With HISS, we obtain for non-defect Zn-O bond near the interface of a-InGa3Zn2O8 covered by a-Al2O3 (0.5 Å into the amorphous InGa3Zn2O8 from interface 2, total charge 0, reaction: among the atoms of Zn-O + H2O, a step that breaks O-Al, Al-O and O-H and forms In-O, O-Al and O-H) (remark: one path at one site in one model; not checked against measurements) a reaction energy, ΔE of 0.29 eV.
With RPBE, we obtain for Si_2O≡Si dangling bond near the Si(001)/HfSiO4 interface (0.6 Å into the Si from interface 2, the lower (001) face of Si against HfSiO4, total charge 0, reaction: Si• + HF → Si-F + H) (remark: one path at one site in one model; the released atom ends up bonded, not free; not checked against measurements) a reaction energy, ΔE of -0.54 eV.
Calculations on a •N≡Si2Ga center near the Si3N4 interface with polar Al0.25Ga0.75N surfaces (1.1 Å into the amorphous Si3N4 from interface 1, the metal face, (0001), of Al0.25Ga0.75N against Si3N4, total charge 0, reaction: N-H + H′2 → N-H′ + HH′) with r²SCAN+rVV10 (remark: one path at one site in one model; an end point may not be fully relaxed; the path dips below its start; not checked against measurements) yield a reaction energy, ΔE of -0.20 eV.
Calculations on a dangling bond of Si3≡Si• type near the Si(001)/Al2O3 interface (0.9 Å into the Si from interface 1, the upper (001) face of Si against Al2O3, total charge 0, reaction: Si-H + H2O → Si-OH + H2) with RPBE (remark: one path at one site in one model; not checked against measurements) yield a reaction energy, ΔE of -0.21 eV.
Calculations on a regular C-C bond near the interface of SiO2 on the polar faces of 4H-SiC (model 4) (1.1 Å into the 4H-SiC from interface 1, the Si face, (0001), of 4H-SiC against SiO2, total charge 0, reaction: C-C + HCl → C-Cl + H-C) with HSE06 (remark: one path at one site in one model; not checked against measurements) yield a reaction energy, ΔE of 4.23 eV.
Calculations on an N dangling bond (backed by three Ga) near the interface of Al2O3 on GaN(0001) (1.1 Å into the GaN from interface 2, the N face, (000-1), of GaN against Al2O3, total charge +1, reaction: among the atoms of N-H + H on an anion, a step that breaks N-H and O-H and forms N-H, Al-O and O-H) with HISS (remark: one path at one site in one model; the reactants have a lower arrangement; not checked against measurements) yield a reaction energy, ΔE of -0.88 eV.
With HISS, we obtain for a dangling bond of Ge3≡Ge• type near the Ge(001)/Al2O3 interface (0.7 Å into the Ge from interface 1, the upper (001) face of Ge against Al2O3, total charge +1, reaction: among the atoms of Ge-H + H in a bond of the channel, a step that breaks Ge-Ge, Ge-H, Ge-O and Ge-H and forms Ge-Ge, Ge-O and O-H) (remark: one path at one site in one model; an end point may not be fully relaxed; the start is hardly a minimum; the path dips below its end; not checked against measurements) a reaction energy, ΔE of -1.90 eV.
Calculations on Si_3≡Si• near SiO2 on Si0.75Ge0.25(001) strained to the Si lattice (0.8 Å into the Si0.75Ge0.25 from interface 2, total charge -1, reaction: Si-H + H in a bond of the channel → bare Si + H2) with HISS (remark: one path at one site in one model; the bonds that change differ from those named; the reactants have a lower arrangement; the products have a lower arrangement; the same calculation in HSE06 missed its lab check) yield a reaction energy, ΔE of 0.45 eV.